Computed values

We ran r2SCAN+rVV10 on K$_2$Ba$_5$F$_{12}$ (space group R$\bar{3}$m, No. 166) and found that its formation energy is -3.93 eV per atom.
We ran r²SCAN on La47ScNi15B (space group Cm) (no spin) and found that its formation energy is -0.15 eV per atom.
We ran r2SCAN+rVV10 on Ag4TiSnS6 (space group P3) and found that its formation energy is -0.54 eV per atom.
When Sr$_2$Gd$_5$As$_3$Te$_4$ (space group I4/mmm, No. 139) is calculated with r²SCAN, the formation energy is -1.72 eV per atom.